At the r2SCAN meta-GGA level, Ca8La4Ni3Ti6N18 (C2/m) shows a compression modulus of 127 GPa. According to r2SCAN meta-GGA, LiPbMnTa2S5 (P3m1) has a compression modulus of 78 GPa. At the r2SCAN meta-GGA level, Mg2BeSi3N6 (Pna21) shows a compression modulus of 197 GPa. According to r2SCAN meta-GGA, Co2PdSb2 (Immm) has a compression modulus of 86 GPa. According to r2SCAN meta-GGA, triclinic Be$_6$P$_3$N (P1) has a compression modulus of 93 GPa. According to r2SCAN meta-GGA, tetragonal Sr$_2$FeCo$_2$NiP$_4$ (P$\bar{4}$m2) has a compression modulus of 87 GPa. At the r2SCAN meta-GGA level, tetragonal NiPtCu (I4mm) shows a compression modulus of 204 GPa. According to DFT (PBEsol), Nb2NiPd9 (I4/mmm) has a compression modulus of 217 GPa.